1. low-density a-InGaZnO$_{4}$ (ρ = 5.24 g/cm³), O atom (neighbours Ga at 1.78 Å (which has 2 O), Zn at 1.94 Å (4 O), Zn at 1.96 Å (4 O); 2.9 Å from the defect) at an O vacancy holding one H (charge 0; as H on metal; the missing O was bonded to 2 Ga and 1 Zn; nearest metals Ga at 1.7 Å, Ga at 1.8 Å, Zn at 3.1 Å, Zn at 3.4 Å and In at 3.8 Å): HSE06 on r2SCAN geometries (remark: not checked against measurements; a learned potential made the glass; this form is never the stable one in HSE06) ¹⁷O a$_{iso}$ -24.7 MHz, principal value of A(¹⁷O) with the smallest magnitude -11.1 MHz, intermediate-magnitude principal value of the ¹⁷O hyperfine tensor -11.5 MHz, largest-magnitude principal value of the ¹⁷O hyperfine tensor -51.4 MHz
2. an isolated pair of neutral Al and La atoms, lowest electronic state found, spin-unrestricted: scalar-relativistic r2SCAN (remark: spin-contaminated, so the true ground state's may differ) number of excess majority-spin electrons at a distance of 0.25 Å 2